DFT results

ordered K0.5Na0.5CuTe (11-20) (P-3m1), 8.8 Å thick film
functional: PBEsol
E_surf: 0.4 J m⁻²

LiBa2AgP2 (11-20) (P-6m2), 6.7 Å thick film
functional: WC
remark: doubtful: it includes the strain energy of another functional's geometry
E_surf: 0.8 J m⁻²

W5Ag2 (110) (C2/m), 8.7 Å thick film
functional: r²SCAN+SOC
remark: doubtful: it includes the strain energy of another functional's geometry
E_surf: 2.8 J m⁻²

Ta6W5Mo (010) (Immm), 13.6 Å thick film
functional: PBEsol
average nearest-neighbor distance: 2.742 Å
height difference between the highest and lowest nuclei in the film: 11.25 Å
min. internuclear distance: 2.721 Å